First-principles data

| crystal | space group | theory | result |
|---|---|---|---|
| CrAgO4 | C2/m | hybrid DFT (HSE06) | calculated direct band gap 1.97 eV |
| TlCuSO5H | P21/m | hybrid DFT (HSE06) | calculated direct band gap 3.94 eV; calculated SOC-corrected band gap 3.88 eV |
| HfAg2S3 | C2/m | DFT (r2SCAN) | calculated direct band gap 1.44 eV; calculated SOC-corrected band gap 1.42 eV |
| ZrCu2TeSe2 | C2/m | hybrid DFT (HSE06) | calculated direct band gap 0.84 eV; calculated SOC-corrected band gap 0.46 eV; calculated lowest direct energy gap with spin–orbit effects 0.77 eV |